Compound & Symmetry & Method & Result & measured \\
\hline
zinc-blende BeSe & F-43m & the RPA on formation and cohesion (on r2SCAN's orbitals) & formation energy from exact exchange plus RPA correlation (EXX+RPA) -1.04 eV/atom; RPA cohesive energy 3.82 eV/atom & cohesive energy 725 kJ/mol, or 3.76 eV per atom (heats of formation) \\
B1 Cr2 & I4/mcm, tetragonal & the RPA on formation and cohesion (on r2SCAN's orbitals) & formation energy from exact exchange plus RPA correlation (EXX+RPA) -0.37 eV/atom; RPA cohesive energy 4.65 eV/atom & - \\
C4 Pa1 Th3 & P4/mmm, tetragonal & the RPA on formation and cohesion (on r2SCAN's orbitals) & formation energy from exact exchange plus RPA correlation (EXX+RPA) -0.49 eV/atom & - \\
CrB-type ThRu & - & the RPA on formation and cohesion (on r2SCAN's orbitals) & formation energy from exact exchange plus RPA correlation (EXX+RPA) -0.35 eV/atom & formation enthalpy -121.8 kJ/mol (orthorhombic, 298 K) \\